Calculated properties

[RPBE//r²SCAN+rVV10] α-cristobalite SiO2(101) with 4.9 single silanols per nm², etch step (*NH)SiF3 + HF(g) + H2O(g) → *NH2 + H2O(g) + SiF4(g) (HF breaking the last Si-N back bond, with H2O as the proton's relay), 1.63 nm² cell (remark: not checked against measurements): co-adsorption energy of both molecules before reaction (negative if bound) = -0.77 eV, reaction energy (from the separated reactants to the separated products) = -0.86 eV, reaction energy (from the separated reactants to the adsorbed products, before desorption) = -0.79 eV, desorption energy of both gaseous products = -0.08 eV
[transition-state theory on ωB97M-V//r²SCAN+rVV10] otherwise H-terminated Si(001)-(2×1), reaction SiH2Cl* → SiH* + HCl(g) (elimination from an adsorbed fragment; the group's Cl leaves with one of its own H atoms) at the two atoms of one dimer (Si-SiH2Cl and Si-H), surface supercell of 2.36 nm² (remark: not checked against measurements): log10 of the rate constant of crossing the barrier in s⁻¹ (from the start of the path, 400 °C) = -9.2, log10 of the rate constant of crossing the barrier in s⁻¹ (from the start of the path, 600 °C) = -3.9, log10 of the rate constant of crossing the barrier in s⁻¹ (from the start of the path, 800 °C) = -0.6, log10 of the rate constant of crossing the barrier in s⁻¹ (from the start of the path, 1000 °C) = 1.7
[binary-encounter-Bethe (BEB) theory on Hartree-Fock orbitals with an ωB97M-V threshold] gaseous TiCpMe2, name: (cyclopentadienyl)dimethyltitanium (remark: not checked against measurements; Hartree-Fock's electronic state may differ from DFT's): peak total electron-impact ionization cross section = 21.2 Å², electron energy at the peak of the ionization cross section = 71 eV
[r²SCAN-D4//PBE0-D3(BJ)] gas-phase reaction V(tBu)4 → V(tBu)3 + tBu: bond dissociation enthalpy at 298 K = 129.2 kJ/mol
[ωB97M-V//ωB97X-D3(BJ)] the gas-phase silylation GeCl4 + SiHCl3 → GeCl3SiCl3 + HCl (remark: not checked against measurements): reaction enthalpy at 298 K = 48.4 kJ/mol, Gibbs energy of reaction at 100 °C and 1 bar = 52.6 kJ/mol, Gibbs energy of reaction at 200 °C and 1 bar = 54.9 kJ/mol, Gibbs energy of reaction at 300 °C and 1 bar = 57.2 kJ/mol, Gibbs energy of reaction at 400 °C and 1 bar = 59.6 kJ/mol
[harmonic transition-state theory on RPBE//rev-vdW-DF2] BH2OH* → BHOH* + H* on Mo(321): log10 of the forward rate constant in s⁻¹ (200 °C) = 12.3, log10 of the forward rate constant in s⁻¹ (300 °C) = 12.5, log10 of the forward rate constant in s⁻¹ (400 °C) = 12.7, log10 of the backward rate constant in s⁻¹ (300 °C, per site at unit coverages) = 5.8, log10 of the reaction probability per collision from the gas (300 °C) = 0.0
[r2SCAN] InP (F-43m) with S on 3.7% of the P sites (7.3×10²⁰ cm⁻³), periodic array of neutral dopants, at the undoped r2SCAN+rVV10 lattice, site symmetry -43m (remark: not checked against measurements): mean nearest-neighbor distance of S = 2.625 Å, displacement of S from the lattice site = 0.00 Å, mean nearest-neighbor distance of the replaced atom in the undoped host = 2.549 Å
[ωB97M-V//ωB97X-D3(BJ)] gas-phase ion-pair formation e⁻ + Mo(NtBu)2(OH) → Mo(NtBu)(OH)⁻ + NtBu⁺ (rearranged) + e⁻ (remark: not checked against measurements): thermochemical threshold energy at 0 K = 9.38 eV
[transition-state theory on r²SCAN+rVV10] bare (100) face of copper, reaction HfCl4 → HfCl3* + Cl* at a full inhibitor layer of (dimethylamino)trimethylsilane (bound by SiMe3(NMe2) → SiC5H14N* + ½ H2; 2.0 per nm²), 1.01 nm² supercell, gas pressure 10 Pa (remark: not checked against measurements; from a constrained structure, not a true saddle; the inhibitors move aside, over an unknown barrier; the product can fall back, so it assumes a further step that takes 1 s; the top may be a constrained point on the way into the layer; with estimated vibrations): log10 of the net rate per site in s⁻¹, ignoring competing reactions (150 °C) = -0.3, log10 of the net rate per site in s⁻¹, ignoring competing reactions (250 °C) = -2.5, log10 of the net rate per site in s⁻¹, ignoring competing reactions (350 °C) = -4.0
[r²SCAN+rVV10] ZrO2 (polar orthorhombic Pca2₁) doped with Y on 6.25% of the cation sublattice and charge-balanced by vacancies on 1.56% of O sites, (001) film with εxx = εyy = -2% in the film plane, one Zr30Y2O63 SQS supercell, homogeneous reversal via space group Pbcm, O atoms traversing the cation planes (remark: not checked against measurements): switching barrier = 120.0 meV per formula unit, energy of the reversed state relative to the start, with the dopants left in place = 2.0 meV per formula unit, spontaneous polarization (half the charge switched along c) = 65.6 μC/cm²
[r2SCAN] single N2 molecule in an interstitial position in amorphous InGaZnO4, at a site beside a void where it rests at charge 0 as an N2 molecule, with N bonded to Zn at 2.20 Å, and N bonded to In at 2.60 Å, Fermi level at the conduction band minimum, against N2 gas (remark: a learned potential made the glass; not checked against measurements; without dispersion; one site in one model): formation energy (charge 0) = 1.45 eV
[rev-vdW-DF2//r²SCAN+rVV10] bare (0001) face of ruthenium, reaction HfCp(NMe2)3 → C11H22HfN3* + H* (by C-H scission; HfCp(NMe2)3 = (cyclopentadienyl)tris(dimethylamido)hafnium) at a full inhibitor layer of benzenethiol (bound by PhSH → C6H5* + S* + ½ H2; 1.9 per nm²), less one molecule per cell,, supercell area of 1.57 nm² (remark: not checked against measurements): transition-state energy (relative to the separated reactants) = -1.06 eV, activation barrier (from the adsorbed state) = 0.76 eV, shift of the transition-state energy by the inhibitor (inhibited less uninhibited surface, each at its best site) = 1.27 eV, reaction energy (from the separated reactants to the adsorbed products) = -1.81 eV